First-principles data

At the HSEsol level, HfNi2Ru4Zn (Amm2) (-1.5% biaxial strain in the (001) plane) shows a volume of 13.1 Å³ per atom.
At the r2SCAN meta-GGA level, barium scandium bismuth nitride (Ba2ScBiN6) (P4/mmm) (+2.4% uniaxial strain along [110]) shows a volume of 16.2 Å³ per atom.